{"formula": "Sc6SiSe5", "sg": "C2/m, No. 12", "case": "(131) surface plane", "xc": "DFT-r2SCAN", "surface energy [J/m²]": 0.63}
{"formula": "Th2OsSi2", "sg": "C2/m, No. 12", "xc": "r2SCAN+rVV10", "formation energy [eV per atom]": -0.73}
{"formula": "Mg2CdO3", "sg": "P-3m1, No. 164", "xc": "DFT-HSE06", "volume [Å³ per atom]": 10.5}
{"formula": "BiAsO4", "sg": "P2_1/c, No. 14", "xc": "DFT-r2SCAN", "formation energy [eV per atom]": -1.43, "expt.": "BiAsO4 (phase not stated): formation enthalpy -795.21 kJ/mol (298.15 K)"}
{"formula": "Sc12ZrAl3", "sg": "P4/mmm, No. 123", "case": "(114) surface plane", "xc": "RPBE", "adsorption energy of whole N2 in RPBE [eV]": -3.13}
{"formula": "Hf5NiSn3", "sg": "P6_3/mcm, No. 193", "case": "(10-12) surface plane, nonmagnetic calculation", "xc": "DFT-r2SCAN", "remark": "perhaps lowered by a distortion", "surface energy [J/m²]": 1.59}
{"formula": "Na2CN2", "sg": "C2/m", "case": "(010) surface", "xc": "DFT-r2SCAN", "ionization potential [eV]": 4.57}
{"formula": "PrIr2Sb2", "sg": "P4/nmm, No. 129", "xc": "DFT-r2SCAN", "remark": "4f moments left out", "net magnetic moment [μB per atom]": 0.00}
{"formula": "Na2Mn2C12O12·2H2O", "sg": "P2_1/c, No. 14", "xc": "DFT-HSE06", "theoretical band gap [eV]": 3.86}
{"formula": "SrLaFeO4", "sg": "P4/nmm, No. 129", "xc": "r2SCAN+U", "net magnetic moment [μB per atom]": 0.00}
{"formula": "Ca12Bi7AlGe12O48", "sg": "R-3, No. 148", "xc": "r2SCANh", "theoretical band gap [eV]": 4.01}
{"formula": "CaPdCu", "sg": "Pnma, No. 62", "case": "(112) surface plane", "xc": "DFT-r2SCAN", "surface energy [J/m²]": 1.03}
{"formula": "Zr3Ge", "sg": "P4_2/n, No. 86", "case": "(001) surface plane", "xc": "r2SCAN+rVV10", "surface energy [J/m²]": 2.00}
{"formula": "CdZnS2", "sg": "P-4m2, No. 115", "case": "(100) surface plane", "xc": "HSE06, as a correction to r2SCAN+rVV10", "ionisation energy by HSE06 [eV]": 6.61, "electron affinity by HSE06 [eV]": 4.02}
{"formula": "MgHf4N5", "sg": "I4/m, No. 87", "xc": "DFT-PBEsol", "remark": "98% if the elements aren't told apart", "share of the equilibrium shape on its main form of face [%]": 64.7}
{"formula": "ZnIn2SnO6", "sg": "R3, No. 146", "xc": "r2SCAN+rVV10, averaged at 300 K", "mean hole mass [mₑ]": 4.00}
{"formula": "B2 ScRh", "sg": "Pm-3m, No. 221", "case": "(110) surface plane", "xc": "the study of adsorption in HSE06 (starting from r2SCAN's structures)", "adsorption energy of CO by HSE06 [eV]": -1.96}
{"formula": "YTa(AsO4)2(SO4)", "sg": "Cc, No. 9", "xc": "DFT-r2SCAN", "formation energy [eV per atom]": -2.11}
{"formula": "Ca2ScO3", "sg": "Immm, No. 71", "xc": "DFT-r2SCAN", "surface energy of the lowest termination of the easiest face [J/m²]": 0.66, "work function of the lowest termination of the easiest face [eV]": 3.03}
{"formula": "VZn6", "sg": "R-3, No. 148", "case": "(0001) surface plane", "xc": "r2SCAN+rVV10", "surface energy [J/m²]": 1.24}
{"formula": "Ag2HgGeTe3S", "sg": "Cm", "case": "interstitial Cu", "xc": "a hydrogen-like model (on r2SCAN+rVV10's band mass)", "remark": "a hydrogen-like estimate", "defect's donor level, below the conduction-band bottom [eV]": 0.01, "defect's deepest level, from the nearer band edge [eV]": 0.01}
{"formula": "Hf5CN4", "sg": "R-3m, No. 166", "case": "(10-110) surface plane", "xc": "DFT-r2SCAN", "adsorption energy of whole H2O in r2SCAN [eV]": -0.77}
{"formula": "AgPdF4", "sg": "C2/m, No. 12", "xc": "DFT-HSE06", "theoretical band gap [eV]": 1.53}
{"formula": "Sb3AsS6", "sg": "Pmc2_1, No. 26", "xc": "DFT-r2SCAN", "volume [Å³ per atom]": 25.4}